Computed values

ωB97M-V//PBE0-D3(BJ) predicts that the gas-phase reaction Al(N(CH3)2)(CH3)2 → Al(CH3N)(CH3)2 + CH3 (remark: not checked against measurements) has a reaction enthalpy at 298 K of 364.7 kJ/mol. PBE0-D3(BJ) predicts that the gas-phase reaction SeH(NEtMe) → SeH(NHMe) + C2H4 (remark: not checked against measurements) has a reaction enthalpy at 298 K of 98.4 kJ/mol and a reaction entropy at 298 K and 1 bar of 163 J/(mol K). CCSD(T)//PBE0-D3(BJ) gives the gas-phase reaction CH2CHCHCH2 → CH2CCCH2 + H2 (remark: not checked against measurements) a reaction enthalpy at 298 K of 212.4 kJ/mol. PBE0-D3(BJ)//ωB97X-D3(BJ) predicts that the gas-phase ligand exchange SiHCl3 + AlI3 → SiHCl2I + AlClI2 (remark: not checked against measurements) has a reaction enthalpy at 298 K of 9.7 kJ/mol.